Simulation summary

We ran r2SCAN ΔSCF on the metal atom (of those within 4 Å) whose 1s level changes most at interstitial H (charge +1) in amorphous mixed oxide of indium, gallium and zinc in the atomic proportions 4:1:1 (remark: not checked against measurements; a learned potential made the glass; some sites include a lasting rearrangement of the glass) and found that its Zn 2p ΔBE spread (1σ over the 4 selected sites that are Zn) is 0.41 eV. When the nearest metal to an H on metal at an O vacancy holding one H (charge -1; with two electrons trapped on metals) in amorphous Ga-Zn oxide (Ga:Zn = 1:1) is calculated with LAK ΔSCF on r2SCAN geometries (remark: not checked against measurements; a learned potential made the glass; some sites may ionize in a larger cell; some sites aren't minima in HSE06; some sites include a lasting rearrangement of the glass), the Zn 2p ΔBE spread (1σ over the 11 selected sites that are Zn) is 0.33 eV.